Computed values

The (100) surface of HfPdCuSi2 (I-4m2) (3.8 Å film) was studied in v2-sregTM, where its D(E) averaged from about 0.2 eV below to about 0.2 eV above E_F equals 0.556 states/eV per atom.